When substitutional W on the Hf site in HZO (HfZrO4) (Pc) (net spin 1 μB at charge +1 and 2 μB at charge 0) is calculated with HSE06, the (0/+) donor level above the valence band is 3.45 eV and the (0/+) donor level below the conduction band is 2.17 eV.